Computed values

Cu (fcc) sigma-9 (221)[1-10] symmetric tilt boundary containing Ru (solute concentration at the boundary of 1 atom/0.77 nm²) was studied in r2SCAN (remark: not checked against measurements), where its free-surface segregation energy from a substitutional site in bulk Cu (negative if bound) (solute at its most stable site on either fracture surface) equals 0.07 eV.